Simulation summary

When an isolated Mn⁰–Co⁰ atom pair (lowest state found, head-on (180° c.m. scattering), c.m. energies) is calculated with scalar-relativistic CCSD(T) (remark: not checked against measurements), the r_min at 30 eV is 1.128 Å, the r_min at 100 eV is 0.906 Å, the r_min at 300 eV is 0.704 Å, the r_min at 1000 eV is 0.515 Å and the r_min at 3000 eV is 0.3599 Å.

We ran rev-vdW-DF2 + harmonic transition-state theory on outward diffusion of F at the Si-terminated CoSi2(111) surface (2.0 F atoms/nm², from its most stable site 2.58 to 5.16 Å deep to that up to 2.58 Å deep) (remark: not checked against measurements; the thin clean slab is slightly more stable with its upper planes slid) and found that its common logarithm of the first-order rate constant (s⁻¹) at 200 °C is 7.9, its common logarithm of the first-order rate constant (s⁻¹) at 300 °C is 8.7 and its common logarithm of the first-order rate constant (s⁻¹) at 400 °C is 9.3.

When the gas-phase reaction PMe3 → PMe2 + Me is calculated with a collision-limit estimate on PBE0-D3(BJ) (remark: not checked against measurements), the upper bound on log10(k∞/s⁻¹) at 200 °C is -14.1, the upper bound on log10(k∞/s⁻¹) at 300 °C is -8.4 and the upper bound on log10(k∞/s⁻¹) at 400 °C is -4.3.

We ran ωB97M(2)//PBE0-D3(BJ) on the gas-phase reaction InH2(SiH3) → InH2 + SiH3 (remark: not checked against measurements) and found that its DH_298 (bond dissociation enthalpy) is 264.5 kJ/mol.

When silicon–hydrogen bond hydrolysis by liquid water for silicon modeled as a Si(SiH3)(OH)2-H cluster (associative route in pure H₂O, 3 explicit waters in addition to the reactants) is calculated with B3LYP-D4/C-PCM (remark: this method missed its lab check), the free energy difference at 25 °C between the two points that fix the ωB97M-V barrier (upper minus lower) is 100.8 kJ/mol.

We ran r²SCAN on the In_Cu–Rh_Cu defect pair in copper (Fm-3m, no. 225) (108-site cell, d_pair = 4.42 Å, site-to-site distance 4.37 Å, 2 host neighbors in common) (remark: this method missed its lab check on indium's pairs in Cu and Ag) and found that its E_bind (> 0 attractive, < 0 repulsive) is 0.032 eV.

When an O atom (bonded to 2 In and 1 Ga; 2.38 Å from the defect) at an O vacancy (charge 0; the missing O was bonded to 1 In, 2 Ga and 1 Zn; nearest metals Zn at 1.5 Å, Ga at 1.7 Å, Ga at 2.3 Å, In at 2.4 Å and Ga at 3.7 Å) in low-density amorphous InGaZnO4 (5.53 g/cm³) is calculated with HSE06 on r2SCAN geometries (remark: such values missed their lab check; a learned potential made the glass), the ¹⁷O QCC (C_Q) is 6.08 MHz.

When the gas-phase electron-impact dissociative ionization CHF2CHF + e⁻ → F⁺ + CHF2CH + 2e⁻ (parent molecule: 1,2,2-trifluoroethyl radical) is calculated with ωB97M-V//ωB97X-D3(BJ) (remark: not checked against measurements), the thermochemical reaction threshold ΔE(0 K) is 22.66 eV.

When lithium replacing hafnium in monoclinic hafnium dioxide (spin magnetic moments of 1 and 0 μB in charge states -2 and -3, respectively) is calculated with DD-r2SCAN + one-dimensional multiphonon theory with HSE06 coupling (remark: one charge is never the lowest (negative U); the host also self-traps holes; from an extrapolated curve; near or past the s-wave limit, so it only shows fast capture; such values missed their lab check badly, and real capture can be far faster), the hole-capture cross section of the -3 charge state at room temperature, direct multiphonon process is 9.6e-13 cm².

We ran r2SCAN+rVV10 on TaCl5 adsorbed on the clean Co(0001) surface (molecularly adsorbed at 1.19 per nm²) (remark: this method missed its lab check) and found that its adsorption energy, negative when adsorption is favourable is -3.04 eV.

When PCl3 adsorbed on a-Si3N4 slab terminated by NH2 (4.3 nm⁻²) and NH (4.3 nm⁻²) (1.16 nm² surface unit cell) is calculated with ωB97M-V//r2SCAN+rVV10 (remark: not checked against measurements; one patch of a glass that a learned potential made; the adsorbed molecule has a nearly broken bond; the slab has a lower form), the molecular E_ads, negative for exothermic adsorption is -0.88 eV.

When the Al adatom on fcc Al(100) (ideal cut) is calculated with GGA-PBEsol (remark: not checked against measurements), the ΔEf (bulk reference) is 0.52 eV.

We ran r2SCAN+rVV10 on the etch step (*O)3SiCl + HF(g) → (*O)2SiClF + *OH (HF breaking the Si-O back bond) on OH-functionalized amorphous SiO2 at 4.1 OH/nm² (at the Si atom initially coordinated to three O at 1.61, 1.63 and 1.64 Å and one Cl at 2.01 Å, breaking the 1.64 Å bond, 1.45 nm² supercell) (remark: this method missed its lab check on barriers; one patch of a glass that a learned potential made; one site of one small amorphous model; the surface is metastable, as it has a lower form) and found that its barrier height ΔE‡ above the adsorbed pre-reaction complex is 1.31 eV, its transition-state energy minus the sum of the isolated reactant energies is 0.64 eV and its reverse activation energy is 1.93 eV.

When an isolated Sc⁰–W⁰ atom pair (lowest-lying state found, rV(r)/(Z_1Z_2) in atomic units) is calculated with scalar-relativistic r2SCAN (remark: not checked against measurements; lacks spin-orbit coupling, which matters here), the ratio of the interatomic potential to the unscreened nuclear Coulomb repulsion at 1 Å is 0.00593, the ratio of the interatomic potential to the unscreened nuclear Coulomb repulsion at 1.1 Å is 0.00402, the ratio of the interatomic potential to the unscreened nuclear Coulomb repulsion at 1.2 Å is 0.00269, the ratio of the interatomic potential to the unscreened nuclear Coulomb repulsion at 1.3 Å is 0.00174, the ratio of the interatomic potential to the unscreened nuclear Coulomb repulsion at 1.4 Å is 0.00107 and the ratio of the interatomic potential to the unscreened nuclear Coulomb repulsion at 1.5 Å is 0.000619.

We ran rev-vdW-DF2 on the surface step AlH(CH3)2* + RhCl(CO)2* → AlH(CH3)2Cl* + Rh(CO)2* on the Al/Rh-terminated (110) face of RhAl (remark: this method missed its lab check; a bond is so stretched that an adsorbate may be little more than its pieces; the barrier may be far too high, as the path may not begin at the reactant's lowest pose) and found that its reaction barrier referenced to the separately adsorbed reactants is 0.39 eV.

When antimony replacing aluminum in alpha-aluminium oxide (net magnetization 1 μB (q = -3), 0 μB (q = -4), metastable geometry for q = -4) is calculated with HSE06 (remark: one charge is never the lowest (negative U); an unsure charge correction; such energies were too low in their lab check), the vertical defect-to-conduction-band transition energy, initial charge -4 is 1.86 eV and the vertical emission energy for recombination of a valence band hole with the defect in charge state -4 is 6.26 eV.

When RuCl2(CO)2 on N-precovered Ru(0001) (5.9 N/nm²) (1.02 nm² surface supercell) is calculated with rev-vdW-DF2, the net Bader charge of the adsorbate is -0.12 e, the work function change upon adsorption, ΔΦ is 0.07 eV and the largest harmonic frequency of the adsorbed species is 2037 1/cm.

When the gas-phase dissociative ionization e⁻ + SnMe3(O2CH) → SnMe3⁺ + O2CH + 2 e⁻ is calculated with ωB97M-V//ωB97X-D3(BJ) (remark: not checked against measurements), the thermochemical reaction threshold ΔE(0 K) is 10.62 eV.

We ran r2SCAN + a Boltzmann size-effect model on the Zr-Al compound Zr2Al (I4/mcm, no. 140) ((100) single crystal, in-plane transport perpendicular to [001], fully diffuse surface scattering (p = 0)) (remark: not checked against measurements; its bulk resistivity comes from a calculation that missed its lab check) and found that its ρ_film (5 nm, 295 K) is 67.5 μΩ·cm, its ρ_film (10 nm, 295 K) is 59.6 μΩ·cm and its ρ_film (20 nm, 295 K) is 55.8 μΩ·cm.

When the bound H–vacancy pair, with the vacancy on the Ti site, in titanium aluminide (P4/mmm, no. 123) (H coordinated by 3 Ti and 2 Al, vacancy formation energy included, H referenced to H2 gas and removed Ti to elemental Ti) is calculated with r2SCAN+rVV10 on rescaled r2SCAN geometries (remark: not checked against measurements; run without spin, though r2SCAN would give the crystal moments), the energy of solution ΔE_sol (ZPE not included) is 1.76 eV and the impurity solution energy after r2SCAN zero-point correction is 1.79 eV.

We ran r2SCAN+rVV10 on an adsorbed rhodium cluster of 6 atoms on clean RuO2(110) (unreacted with the surface) (remark: this method missed its lab check; the slab's magnetism may be an artefact) and found that its energy of the heaped or upright form less the flat-lying form is 0.17 eV.

We ran r²SCAN on the interfacial carbon interstitial in coincidence-matched Al3Sc(111)/Ti(0001) (lowest-energy interstitial configuration, solute areal density 1/(0.87 nm²), 1-to-4 surface-cell match at 0° rotation, Ti strained -1.6% and -1.6% to fit) (remark: not checked against measurements; an idealized interface, with no sites tried inside the Ti) and found that its segregation energy referenced to an interstitial site in bulk Al3Sc (negative values favor segregation) is -1.43 eV.

When the first intermediate in the aqueous cleavage of the Si-N bond of Si(NH2)2-NH in the ring Si(NH2)2NH(SiH2NH)2 (a cluster model of silicon nitride) by F⁻ (3 further explicit waters, etchant at 1 mol/L, associative path; at this point: adduct) is calculated with ωB97M-V/SMD//B3LYP-D4, the Si-N Wiberg bond order (bond to the leaving group) is 0.72, the IAO-derived charge of the silicon center is 1.72 e, the partial charge on the leaving nitrogen from intrinsic atomic orbital analysis is -1.19 e and the Si–F Wiberg index for the newly created bond is 0.38.

We ran rev-vdW-DF2//r2SCAN+rVV10 on the removal of one surface atom as GeH2Br(g) on initially bare Ge(100), with buckled dimers (p(2×2)), after adsorbing 6.3 HBr per nm² (1.28 nm² cell) (remark: not checked against measurements; a rebuilt layer, which a real surface needn't reach; an upper bound) and found that its energy required for removal at the least strongly held site found, any ligands being taken from the surface is 2.59 eV.